NaWO2(PO4) [P21/c] / r2SCAN / dNN(P–O): 1.52 Å / dNN(W–O): 1.72 Å / dNN(Na–O): 2.32 Å
tetragonal Sr₂Pd₄AgSn₃ [P-4m2, No. 115] / r2SCAN / lightness in the CIE L*a*b* color space: 80 / a*: 7 / CIE 1976 b* coordinate: 13 / CIELAB chroma: 15
monoclinic CuGaAl₄ [C2/m, No. 12] / r2SCAN / formation energy from the elements: 0.01 eV atom⁻¹
IrPd2Zn5 [I4/mmm] / r2SCAN / 450 nm reflectance: 45 % / 550 nm reflectance: 58 % / 633 nm reflectance: 64 % / 650 nm reflectance: 66 %
tetragonal ScVP [P4/nmm, No. 129] / r2SCAN / C11: 212 GPa / C12: 160 GPa / C13: 74.3 GPa / C33: 291 GPa / C44: 104 GPa / C66: 152 GPa
cubic CaAgAuSn [F-43m, No. 216] / r2SCAN / formation energy from the elements: -0.47 eV atom⁻¹
tetragonal Mg₄Pt₃Zn [I4/mmm, No. 139] / r2SCAN / 450 nm reflectance: 66 % / 550 nm reflectance: 67 % / 633 nm reflectance: 73 % / 650 nm reflectance: 74 %
ScInS2 [R-3m] / r2SCAN / In quadrupolar coupling magnitude: 57.2 MHz / highest In NQR frequency: 9.53 MHz / principal EFG component Vzz at the S site: 1.49 ×10²¹ V/m² / electric field gradient asymmetry η at the sulfur nucleus: 0.00 / S quadrupolar coupling magnitude: 2.50 MHz / highest S NQR frequency: 1.25 MHz